{"formula": "LiMnVP3O12", "sg": "P-1", "xc": "r2SCAN+U", "2p orbital population per O atom (occupied states)": 5.0, "normalized first moment of the occupied O 2p projected density of states about the VBM [eV]": -3.54}
{"formula": "C6H12MnN8O4", "sg": "P-1", "xc": "r2SCAN+rVV10", "3d orbital population per Mn atom (occupied states)": 5.2, "normalized first moment of the occupied Mn 3d projected density of states about the VBM [eV]": -2.10, "2p orbital population per C atom (occupied states)": 2.6, "normalized first moment of the occupied C 2p projected density of states about the VBM [eV]": -6.34, "2p orbital population per O atom (occupied states)": 4.8, "normalized first moment of the occupied O 2p projected density of states about the VBM [eV]": -5.32}
{"formula": "ZnSc2B6", "sg": "Pbam", "xc": "DFT-r2SCAN", "3d orbital population per Sc atom (occupied states)": 1.8, "Sc 3d-band center vs. E_F (occupied states) [eV]": -3.22, "3d orbital population per Zn atom (occupied states)": 9.9, "Zn 3d-band center vs. E_F (occupied states) [eV]": -8.08, "2p orbital population per B atom (occupied states)": 2.7, "B 2p-band center vs. E_F (occupied states) [eV]": -4.42}
{"formula": "Mo5NiRh6", "sg": "Immm", "xc": "DFT-r2SCAN", "4d orbital population per Mo atom (occupied states)": 5.1, "Mo 4d-band center vs. E_F (occupied states) [eV]": -2.98, "3d orbital population per Ni atom (occupied states)": 8.8, "Ni 3d-band center vs. E_F (occupied states) [eV]": -1.89, "4d orbital population per Rh atom (occupied states)": 8.2, "Rh 4d-band center vs. E_F (occupied states) [eV]": -3.28}
{"formula": "C7H5MgNO5", "sg": "P2_1/c", "xc": "r2SCAN+rVV10", "2p orbital population per N atom (occupied states)": 3.6, "normalized first moment of the occupied N 2p projected density of states about the VBM [eV]": -3.64, "1s orbital population per H atom (occupied states)": 0.6, "normalized first moment of the occupied H 1s projected density of states about the VBM [eV]": -5.83, "2p orbital population per C atom (occupied states)": 2.5, "normalized first moment of the occupied C 2p projected density of states about the VBM [eV]": -4.86}
{"formula": "Zn3GdAs3", "sg": "P6_3/mmc", "xc": "DFT-r2SCAN", "5d orbital population per Gd atom (occupied states)": 2.0, "4f orbital population per Gd atom (occupied states)": 7.1, "normalized first moment of the occupied Gd 4f projected density of states about the VBM [eV]": -5.85, "3d orbital population per Zn atom (occupied states)": 10, "normalized first moment of the occupied Zn 3d projected density of states about the VBM [eV]": -7.54, "4s orbital population per As atom (occupied states)": 1.7}
{"formula": "Sc6AsP5", "sg": "C2/m", "xc": "DFT-r2SCAN", "3d orbital population per Sc atom (occupied states)": 1.8, "4s orbital population per As atom (occupied states)": 1.6, "As 4s-band center vs. E_F (occupied states) [eV]": -10.62, "4p orbital population per As atom (occupied states)": 4.0, "As 4p-band center vs. E_F (occupied states) [eV]": -2.47, "3p orbital population per P atom (occupied states)": 4.1}
{"formula": "Na4Np3PuS8", "sg": "R-3m", "xc": "DFT-r2SCAN", "3p orbital population per S atom (occupied states)": 4.7, "normalized first moment of the occupied S 3p projected density of states about the VBM [eV]": -3.44}
{"formula": "C12H20Ge2O2", "sg": "P21/c", "xc": "r2SCAN+rVV10", "4s orbital population per Ge atom (occupied states)": 1.0, "normalized first moment of the occupied Ge 4s projected density of states about the VBM [eV]": -8.33, "4p orbital population per Ge atom (occupied states)": 1.9, "normalized first moment of the occupied Ge 4p projected density of states about the VBM [eV]": -3.28, "1s orbital population per H atom (occupied states)": 0.7, "normalized first moment of the occupied H 1s projected density of states about the VBM [eV]": -5.49}
{"formula": "Nb3MoGa", "sg": "Imma", "xc": "DFT-r2SCAN", "4p orbital population per Ga atom (occupied states)": 2.3, "Ga 4p-band center vs. E_F (occupied states) [eV]": -2.96}
{"formula": "SnCu5Th", "sg": "Pnma", "xc": "DFT-r2SCAN", "5s orbital population per Sn atom (occupied states)": 1.4, "Sn 5s-band center vs. E_F (occupied states) [eV]": -8.14, "5p orbital population per Sn atom (occupied states)": 3.2, "Sn 5p-band center vs. E_F (occupied states) [eV]": -3.39}
{"formula": "Ba6N3ClF2", "sg": "P-3m1", "xc": "r2SCAN+rVV10", "2p orbital population per F atom (occupied states)": 5.7, "normalized first moment of the occupied F 2p projected density of states about the VBM [eV]": -5.74}
{"formula": "AlRuCoMn", "sg": "F-43m", "xc": "DFT-r2SCAN", "3d orbital population per Mn atom (occupied states)": 5.6, "Mn 3d-band center vs. E_F (occupied states) [eV]": -2.55, "3d orbital population per Co atom (occupied states)": 7.9, "Co 3d-band center vs. E_F (occupied states) [eV]": -1.82, "4d orbital population per Ru atom (occupied states)": 7.6, "Ru 4d-band center vs. E_F (occupied states) [eV]": -2.55}
{"formula": "LaAu3Ge", "sg": "Cm", "xc": "DFT-r2SCAN", "5d orbital population per La atom (occupied states)": 2.0, "La 5d-band center vs. E_F (occupied states) [eV]": -2.78, "4f orbital population per La atom (occupied states)": 0.2, "La 4f-band center vs. E_F (occupied states) [eV]": -2.21, "5d orbital population per Au atom (occupied states)": 9.6, "Au 5d-band center vs. E_F (occupied states) [eV]": -4.83}
{"formula": "Ga8In2Zn", "sg": "P4/mmm", "xc": "DFT-r2SCAN", "3d orbital population per Zn atom (occupied states)": 9.9, "Zn 3d-band center vs. E_F (occupied states) [eV]": -7.99, "5s orbital population per In atom (occupied states)": 1.2, "In 5s-band center vs. E_F (occupied states) [eV]": -4.54, "5p orbital population per In atom (occupied states)": 1.6, "In 5p-band center vs. E_F (occupied states) [eV]": -3.86}
{"formula": "Sr2YBiO6", "sg": "Pn-3", "xc": "DFT-r2SCAN", "4d orbital population per Y atom (occupied states)": 1.3, "normalized first moment of the occupied Y 4d projected density of states about the VBM [eV]": -2.03, "6s orbital population per Bi atom (occupied states)": 0.9, "normalized first moment of the occupied Bi 6s projected density of states about the VBM [eV]": -8.04, "6p orbital population per Bi atom (occupied states)": 1.1, "normalized first moment of the occupied Bi 6p projected density of states about the VBM [eV]": -3.50}